{"compound": "SrAuAl3", "space_group": "I4mm", "method": "PET-OMAD-S (machine-learned potential)", "shear modulus (Hill average) [GPa]": 34.16, "Young's modulus (Hill average) [GPa]": 87.69, "elastic constant C11 [GPa]": 103.9, "elastic constant C12 [GPa]": 35.99, "elastic constant C13 [GPa]": 57.14, "elastic constant C33 [GPa]": 102.7}
{"compound": "B6Ge", "space_group": "R-3m", "method": "rev-vdW-DF2", "lowest optical phonon at the zone centre (negative if imaginary) [cm⁻¹]": 144.3}
{"compound": "Li4Se3S", "space_group": "P3m1", "system": "sheared by +5.4% between the [0001] and [11-20] axes", "method": "MACE-MPA-0 (machine-learned potential)", "lowest optical phonon at the zone centre (negative if imaginary) [cm⁻¹]": 24.92}
{"compound": "TaNb5As2P4", "space_group": "Imm2", "system": "(001) plane strained biaxially by -1%", "method": "DFT (PBEsol)", "remark": "without LO-TO splitting", "top optical phonon [cm⁻¹]": 393}
{"compound": "B11 TiAu", "space_group": "P4/nmm", "system": "+1.6% uniaxial strain along [001]", "method": "r2SCAN meta-GGA", "lattice constant a [Å]": 3.306, "lattice constant c [Å]": 6.185, "density [g/cm³]": 12.03, "mean distance to the nearest neighbour [Å]": 2.719, "shortest distance from Ti to its first shell of neighbours [Å]": 2.719, "longest distance from Ti to its first shell of neighbours [Å]": 3.306, "measured": "unstrained TiAu (TiCu type (B11), P4/nmm): a = 3.33 Å (room-temperature phase)"}
{"compound": "TiWN", "space_group": "P31m", "method": "HSE06 hybrid DFT", "remark": "doubtful: it includes the strain energy of another functional's geometry", "energy of formation [eV per atom]": -0.90}
{"compound": "La3Y2LuSb3P3", "space_group": "Cm", "method": "HSE06 hybrid DFT", "energy of formation [eV per atom]": -1.58}
{"compound": "Al5N2P2Sb", "space_group": "R3m", "method": "HSE06 hybrid DFT", "energy of formation [eV per atom]": -0.45}
{"compound": "LaAg2GeSi", "space_group": "I4mm", "system": "(001) plane strained biaxially by +2.4%", "method": "HISS", "volume [Å³ per atom]": 20.8}
{"compound": "Hf2V3Co", "space_group": "R-3m", "system": "[11-20] axis strained uniaxially by -2%", "method": "r2SCAN meta-GGA", "lattice constant a [Å]": 5.088, "lattice constant c [Å]": 12.47, "density [g/cm³]": 10.27, "mean distance to the nearest neighbour [Å]": 2.659, "shortest distance from V to its first shell of neighbours [Å]": 2.497, "longest distance from V to its first shell of neighbours [Å]": 2.546}
{"compound": "OsAl2", "space_group": "I4/mmm", "method": "DFT (PBEsol)", "remark": "without LO-TO splitting", "top optical phonon [cm⁻¹]": 467}
{"compound": "Hf2N", "space_group": "I41/amd", "method": "HSE06 hybrid DFT", "remark": "doubtful: it includes the strain energy of another functional's geometry", "energy of formation [eV per atom]": -1.25}